r2SCAN meta-GGA run on TiRhCu in Pnma finished: average Ti Bader charge = 1.47 e, average Rh Bader charge = -1.20 e, average Cu Bader charge = -0.27 e
r2SCAN meta-GGA run on Pd2GdGe in Pnma finished: average Gd Bader charge = 1.63 e, average Pd Bader charge = -0.73 e, average Ge Bader charge = -0.16 e
r2SCAN meta-GGA run on Ti2Pt2InBi in I-42d finished: average Ti Bader charge = 1.52 e, average Pt Bader charge = -1.77 e, average In Bader charge = 0.41 e, average Bi Bader charge = 0.10 e
r2SCAN meta-GGA run on BaAu4Sn6 in P-6m2 finished: average Ba Bader charge = 1.33 e, average Au Bader charge = -0.91 e, average Sn Bader charge = 0.39 e
r2SCAN+rVV10 run on Ce2SiBr2 in R-3m finished: average Ce Bader charge = 1.64 e, average Si Bader charge = -1.84 e, average Br Bader charge = -0.72 e
r2SCAN meta-GGA run on MoTa2Ti3B4 in Amm2 finished: average Ti Bader charge = 1.18 e, average Ta Bader charge = 0.83 e, average Mo Bader charge = 0.31 e, average B Bader charge = -1.38 e
r2SCAN meta-GGA run on GaAu6Ag5 in Immm finished: average Ag Bader charge = 0.21 e, average Au Bader charge = -0.29 e, average Ga Bader charge = 0.70 e
r2SCAN meta-GGA run on AlCu2LaSi in P4/nmm finished: average La Bader charge = 1.51 e, average Cu Bader charge = -0.99 e, average Al Bader charge = 0.97 e, average Si Bader charge = -0.51 e
r2SCAN meta-GGA run on CuPd4Nb in C2/m finished: average Nb Bader charge = 1.51 e, average Pd Bader charge = -0.41 e, average Cu Bader charge = 0.12 e
r2SCAN+rVV10 run on URb2Se3S in Immm finished: average Rb Bader charge = 0.83 e, average U Bader charge = 2.01 e, average Se Bader charge = -0.90 e, average S Bader charge = -0.96 e
r2SCAN+rVV10 run on Cu2Ge3Te4 in C2/m finished: average Cu Bader charge = 0.20 e, average Ge Bader charge = 0.45 e, average Te Bader charge = -0.43 e
r2SCAN+U run on MnGeF6 in P21/c finished: average Mn Bader charge = 1.71 e, average Ge Bader charge = 2.83 e, average F Bader charge = -0.76 e
r2SCAN+rVV10 run on Cu2K2SeS in Amm2 finished: average K Bader charge = 0.81 e, average Cu Bader charge = 0.19 e, average Se Bader charge = -0.97 e, average S Bader charge = -1.04 e
r2SCAN meta-GGA run on Pt3RhNi6 in P21/m finished: average Ni Bader charge = 0.29 e, average Rh Bader charge = -0.14 e, average Pt Bader charge = -0.53 e
r2SCAN meta-GGA run on AgLuS2 in I41/amd finished: average Ag Bader charge = 0.46 e, average Lu Bader charge = 2.02 e, average S Bader charge = -1.24 e
r2SCAN meta-GGA run on KIr2As2 in I4/mmm finished: average K Bader charge = 0.80 e, average Ir Bader charge = -0.38 e, average As Bader charge = -0.02 e
r2SCAN meta-GGA run on Yb2Ba3O5Te in P4/mmm finished: average Ba Bader charge = 1.49 e, average Yb Bader charge = 2.04 e, average O Bader charge = -1.43 e, average Te Bader charge = -1.39 e
r2SCAN meta-GGA run on IrNiTa in C2/m finished: average Ta Bader charge = 1.53 e, average Ni Bader charge = -0.23 e, average Ir Bader charge = -1.30 e
r2SCAN+rVV10 run on In6Se7 in P21/m finished: average In Bader charge = 1.01 e, average Se Bader charge = -0.87 e
r2SCAN+rVV10 run on AlCsSi in P4/nmm finished: average Cs Bader charge = 0.63 e, average Al Bader charge = 1.67 e, average Si Bader charge = -2.30 e
r2SCAN meta-GGA run on Ga8Zn2Cu in C2/m finished: average Cu Bader charge = -0.24 e, average Zn Bader charge = 0.09 e, average Ga Bader charge = 0.01 e
r2SCAN meta-GGA run on CrThO4(IO3)2 in P212121 finished: average Cr Bader charge = 2.20 e, average Th Bader charge = 2.97 e, average I Bader charge = 2.76 e, average O Bader charge = -1.07 e
r2SCAN meta-GGA run on Nb5Au4Si4 in I4/m finished: average Nb Bader charge = 0.98 e, average Au Bader charge = -0.91 e, average Si Bader charge = -0.31 e
r2SCAN meta-GGA run on Ga2In5Zr4 in P2/m finished: average Zr Bader charge = 1.10 e, average In Bader charge = -0.54 e, average Ga Bader charge = -0.86 e
r2SCAN+rVV10 run on KBiMgSe3 in P21/m finished: average K Bader charge = 0.83 e, average Bi Bader charge = 1.14 e, average Mg Bader charge = 1.63 e, average Se Bader charge = -1.20 e
r2SCAN meta-GGA run on Bi6GaNb3O18 in P1 finished: average Bi Bader charge = 1.99 e, average Ga Bader charge = 2.01 e, average Nb Bader charge = 2.83 e, average O Bader charge = -1.25 e
r2SCAN meta-GGA run on Pt2La5As in I4/mcm finished: average La Bader charge = 1.21 e, average Pt Bader charge = -2.10 e, average As Bader charge = -1.83 e
r2SCAN meta-GGA run on IrEuNaH6 in F-43m finished: average Na Bader charge = 0.86 e, average Eu Bader charge = 1.51 e, average Ir Bader charge = -0.03 e, average H Bader charge = -0.39 e
r2SCAN meta-GGA run on Yb2Te2S2O13 in P-1 finished: average Yb Bader charge = 2.30 e, average Te Bader charge = 2.43 e, average S Bader charge = 4.13 e, average O Bader charge = -1.36 e
r2SCAN+rVV10 run on C24H28LiN8PrS4 in I-4 finished: average Li Bader charge = 0.92 e, average Pr Bader charge = 2.08 e, average C Bader charge = 0.31 e, average N Bader charge = -1.33 e, average H Bader charge = 0.05 e, average S Bader charge = -0.28 e
r2SCAN meta-GGA run on Pt2PdTe4 in C2/m finished: average Pd Bader charge = -0.08 e, average Pt Bader charge = -0.41 e, average Te Bader charge = 0.23 e
r2SCAN+U run on MnSbO6P in Pbcn finished: average Mn Bader charge = 1.63 e, average Sb Bader charge = 3.14 e, average P Bader charge = 3.86 e, average O Bader charge = -1.44 e